Compound & Space group & Case & Functional & Result \\
\hline
Mg6GeO8 & Fm-3m & V_Mg & r²SCAN with HSE06 band edges & number of unpaired electrons in the -1 charge state 1; number of unpaired electrons in the -2 charge state 0.00 \\
Pr5Si2O17Se3F & P-1 & N_O, lattice site 2i, frac. coords [0.36, 0.67, 0.09] & r²SCAN with HSE06 band edges & number of unpaired electrons in the +1 charge state 0.00; number of unpaired electrons in the 0 charge state 1; number of unpaired electrons in the -1 charge state 0.00 \\